DFT results

Compound  Symmetry  Case  Functional  Remark  Result  experiment
Ga2AlAs3  P3m1, trigonal  +2.4% (0001) biaxial strain, out-of-plane dimension fixed  PBEsol  -  hole effective mass (harmonic mean over directions) 0.146 m₀; ΔE vs. the undeformed cell 13.19 meV per atom; half-trace of the in-plane stress tensor (compression negative) 3.788 GPa  -
HfZrGe2O8  I-4  on the lattice of HfZrSi2O8  PBE  doubtful  hole effective mass (harmonic mean over directions) 1.401 m₀  -
ordered Ga0.5Al1.5O3  Cm, monoclinic  -  LDA  -  hole effective mass (harmonic mean over directions) 0.753 m₀  -
matlockite-type SrFBr  P4/nmm  +1.8% shear strain between [001] and [110]  LDA  -  hole effective mass (harmonic mean over directions) 1.037 m₀; ΔE vs. the undeformed cell 0.670 meV per atom; shear stress component 0.591 GPa  -
ZnInGaTe4  C2, monoclinic  ε_biax = -3% in the (001) plane  r2SCAN  -  hole effective mass (harmonic mean over directions) 0.228 m₀; ΔE vs. the undeformed cell 14.95 meV per atom; half-trace of the in-plane stress tensor (compression negative) -2.497 GPa  -
TiSiC2  P6_3mc, hexagonal  -  LDA  -  hole effective mass (harmonic mean over directions) 0.571 m₀  -
Pb3CdTe4  R-3m, rhombohedral  -  WC  -  hole effective mass (harmonic mean over directions) 0.236 m₀  -
ordered Mg0.375Zn0.625O  Pm, monoclinic  uniaxially strained by +1% along [001]  PBE  -  hole effective mass (harmonic mean over directions) 0.792 m₀  -
YNbO4  P2_1/c, monoclinic  uniaxially strained by -1.2% along [001]  PBE  doubtful: the differences between the cells may be largely numerical noise or rounding  hole effective mass (harmonic mean over directions) 4.870 m₀  -
3C-SiC  F-43m  -1.2% uniaxial strain along [001]  LDA  -  hole effective mass (harmonic mean over directions) 0.555 m₀  unstrained SiC (3C, F-43m): hole mass 0.45 m_e
zinc-blende InP  F-43m, cubic  uniaxially strained by +1.5% along [110]  LDA  -  hole effective mass (harmonic mean over directions) 0.109 m₀; ΔE vs. the undeformed cell 1.410 meV per atom; tension-positive uniaxial stress 1.363 GPa  unstrained InP (F-43m): hole mass 0.64 m_e (weighted average)
WMoS2Se2  P-6m2, hexagonal  uniaxially strained by +0.5% along [1-100]  GFN1-xTB (tight binding)  doubtful: it relaxed to a cell whose proportions differ from the given one's by over 8%  hole effective mass (harmonic mean over directions) 1.086 m₀; ΔE vs. the undeformed cell 0.218 meV per atom; tension-positive uniaxial stress 0.777 GPa  -